* AgRh7 (Fm-3m): PBEsol lowest optical phonon at the zone centre (negative if imaginary) 96.93 cm⁻¹
* AlIn3P3Sb (Pm): r2SCAN formation energy -0.34 eV/atom
* Au6ZnGa (P-6m2): SCAN (remark: doubtful: it includes the strain energy of another functional's geometry) formation energy -0.09 eV/atom
* SnCo2Mg (P4/mmm): PBEsol elastic Debye temperature 428.2 K